Simulation summary

LiBeIrCu in F-43m by r2SCAN => a 5.550 Å
La2ScInO6(010) surface in P21/c, 8.6 Å slab by SevenNet-0 (machine-learned potential) => surface energy 1.02 J m-2
ZnAl6 in R-3m, V_Al[0] (site 1 of 3), 28-atom cell, Al-rich growth conditions by MACE-MPA-0 (machine-learned potential) => E_form 0.59 eV
inverse Heusler Mn2CoSi(110) surface in F-43m, 4.0 Å slab by PBE => total magnetic moment per atom 2.01 Bohr magnetons per atom